[optB88-vdW//rev-vdW-DF2] surface-bound Mo(OH)Cl on (001)-oriented, Mo/N-terminated beta-phase Mo2N (remark: the same calculation in rev-vdW-DF2 missed its lab check): ΔE_form (ref. Mo(s), HCl(g), H2O(g), H2(g)) = -2.33 eV
[PBE0-D3(BJ) on r²SCAN+rVV10 geometries] BPSG (Si28B6P4O75 model, Si:B:P = 14:3:2), reaction B-O + HF → B-F + H-O of one molecule with one B-O bond, one site chosen for a low-lying TS, bond length 1.36 Å, attacked B neighbors: 3 O, leaving O neighbors: 1 B + 1 Si, B–O–Si angle: 139° (remark: the glass is a bond-switching model; the attacked bond doesn't fully break): computed transition-state band gap at Γ = 7.82 eV, computed Γ-point band gap of the product supercell = 7.74 eV
[r²SCAN] interstitial F in the Σ9 (221)[1-10] symmetric tilt GB of CsCl-structure NiAl, Γ = 1/0.74 atoms/nm² (remark: not checked against measurements; the cut leaves faces that lie above the crystal's plain ones): free-surface minus interface segregation energy per solute atom (Rice-Wang, negative = embrittling), with the solute at its as-cleaved surface site = -1.85 eV, solute-induced change in work of separation, without solute migration to a more stable surface site = -0.40 J/m², free-surface segregation energy from an interstitial site in bulk NiAl (negative if bound), solute left where the cleavage finds it = -4.12 eV
[RPBE + transition-state theory with a kT/h prefactor] Si dangling-bond defect (nearest neighbors: two O, one Si) near the Si0.75Ge0.25(110)/SiO2 interface with the Si0.75Ge0.25 epitaxially strained to Si, 1.4 Å into the amorphous SiO2 from interface 1, total charge 0, reaction: Si-H + HF → Si-F + H2 (remark: one path at one site in one model; the products have a lower arrangement; not checked against measurements): log10(k_reverse [s⁻¹]) at 125 °C, incl. ZPE = -9.8, log10(k_reverse [s⁻¹]) at 400 °C, incl. ZPE = -0.3
[r²SCAN+rVV10//rev-vdW-DF2] reaction Mo(N(CH3)2)4* → Mo(N(CH3)2)3* + N(CH3)2* on Mo(110) precovered with 9.1 NH per nm², periodic surface cell of 1.75 square nanometres (remark: the same calculation in rev-vdW-DF2 missed its lab check on clean surfaces' barriers; the barrier may be too high, as the path starts above the reactants' lowest state; the layer rearranges into a higher form than its reference, and a lower one may exist): saddle-point energy with respect to the gaseous reactant = -1.16 eV, difference in gas-referenced transition-state energy between the covered and clean surfaces (covered − clean) = 3.19 eV
[r²SCAN + Boltzmann transport with a constant mean free path] tetragonal BaPd2P2 (space group P4/mmm), r2SCAN lattice parameters and atomic positions (remark: not checked against measurements): transverse Lorentz-force magnetoresistance Δρ/ρ (mean over three axes, B × MFP = 100 T nm) = 0.39 %, transverse Lorentz-force magnetoresistance Δρ/ρ (mean over three axes, B × MFP = 1000 T nm) = 12 %, three-axis-averaged longitudinal orbital magnetoresistance at Bλ = 100 T·nm = 0.10 %, three-axis-averaged longitudinal orbital magnetoresistance at Bλ = 1000 T·nm = 2.2 %
[rev-vdW-DF2//r²SCAN+rVV10] amorphous Si3N4 with 4.3 NH2 and 4.3 NH per nm², reaction C11H19O2* + H2 → Hthd + H* at a full inhibitor layer of 2,2,6,6-tetramethyl-3,5-heptanedione (enol) (bound by Hthd + NH2* → C11H19O2* + NH3; 1.7 per nm²), 1.16 nm² cell (remark: r2SCAN+rVV10 missed its lab check on layers' densities and losses; its edge-sharing tetrahedra may be unusually reactive; one patch of a glass that a learned potential made; the slab has a lower form): reaction energy from the separated reactants to the adsorbed products = 0.28 eV, reaction energy from the separated reactants to the separated products = 0.99 eV, energy cost of desorbing the volatile by-product = 0.72 eV
[HSE] H-decorated O vacancy near the interface of amorphous Al2O3 on amorphous InGa3Zn2O8, 1.1 Å deep in a-InGa3Zn2O8, measured from interface 1 (remark: one site in one model; one charge is only metastable; the glass itself may hold the carrier; the passivant doesn't stay bonded at the defect; includes a wider rearrangement of the stack; an unsure charge correction; this method missed its lab check): E(+3/+1) − EV, with EV of amorphous InGa3Zn2O8 = 3.35 eV
[HSE] α-Ga2O3, copper in an interstitial position: Cu–O nearest-neighbour bond length for charge +3 = 1.95 Å, Cu–O nearest-neighbour bond length for charge +2 = 1.96 Å, Cu–O nearest-neighbour bond length for charge +1 = 2.06 Å
[r²SCAN with HSE06 band edges] orthorhombic ordered Hf0.5Zr0.5O2 (space group Cmmm), hafnium-site iron (remark: this method missed its lab check on levels): ZPL for capture of a valence-band hole (initial charge state -2) = 3.37 eV, relaxation energy for hole capture in charge state -2 = 0.88 eV, ⟨ħω⟩ (h⁺ capture, initial q = -2) = 73 meV, HR factor S, lower limit (h⁺ capture, charge state -2) = 12.2, classical barrier height Eb for nonradiative h⁺ capture at q = -2 = 1.75 eV, emission FWHM at 300 K for hole capture in charge state -2 = 0.63 eV
[r²SCAN+rVV10] AlN(0001) with three NH2 and one NH3 per four surface Al atoms, reaction Ru(C6H6)(chd) → Ru(C6H6)* + chd (Ru(C6H6)(chd) = (benzene)(1,3-cyclohexadiene)ruthenium), 1.00 nm² periodic slab model (remark: this method missed its lab check on barriers; a lower path may exist; a spin crossing wasn't calculated; the path was followed in a higher electronic state; the polar slab has an unscreened field): barrier height measured from the adsorbed state = 2.64 eV, transition-state level, with the zero of energy at the separated reactants = 2.02 eV
[LDA] polar Pca2₁ phase of Hf0.5Zr0.5O2 with 6.25 cat.% Ba and compensating vacancies on 3.12% of O sites, (001) film, +2% biaxial strain, one Hf15Zr15Ba2O62 SQS (remark: not checked against measurements): lattice parameter a = 5.345 Å, b-axis lattice parameter = 5.092 Å, c-axis length = 5.005 Å